Computed values

[mBEEF] CdHg2Se3 (space group Cmc21, No. 36): energy of mixing from CdSe and HgSe in the P63mc structure = 4.517 meV/atom